1. bare Ru(0001), reaction Ru(EtCp)2 → C14H17Ru* + H* (by C-H scission; Ru(EtCp)2 = bis(ethylcyclopentadienyl)ruthenium) at a full inhibitor layer of methanesulfonic acid (bound by MeSO3H → CH3SO3* + ½ H2; 5.7 per nm²), 1.57 nm² cell: optB88-vdW//r2SCAN+rVV10 (remark: not checked against measurements; an inhibitor lifts off the surface, over an unknown barrier; includes a rearrangement of the surface; the inhibitors move aside, over an unknown barrier) transition-state energy relative to the separated reactants 1.09 eV, ΔE‡ (from the adsorbed state) 2.07 eV, inhibitor-induced shift in transition-state energy (inhibited minus uninhibited surface, each at its best site) 2.77 eV
2. isolated copper atom on a free-standing hexagonal BN monolayer with a single nitrogen vacancy, where it lands from above: r2SCAN+rVV10 (remark: this method missed its lab check) height above the mid-plane of the sheet 1.64 Å